Calculations on a substitutional erbium impurity in diamond-cubic Ge with HSE06 hybrid DFT yield a closest erbium–germanium distance, charge state +1 of 2.70 Å, an off-center displacement of Er (charge state +1) of 1.07 Å, a closest erbium–germanium distance, charge state -1 of 2.79 Å and an off-center displacement of Er (charge state -1) of 1.13 Å.
Calculations on the Er$_{\mathrm{Si}}$ defect in zinc-blende Ge$_{0.5}$Si$_{0.5}$ with DD-RSH-CAM yield a closest erbium–germanium distance, charge state +1 of 2.70 Å, an off-center displacement of Er (charge state +1) of 1.09 Å, a closest erbium–germanium distance, charge state 0 of 2.70 Å, an off-center displacement of Er (charge state 0) of 1.06 Å, a closest erbium–germanium distance, charge state -1 of 2.76 Å and an off-center displacement of Er (charge state -1) of 1.08 Å.